First-principles data

1. volume diffusion of molybdenum in its own lattice: RPBE+D4 (remark: the same calculation in r2SCAN missed its lab check) migration barrier of the Mo self-interstitial -0.01 eV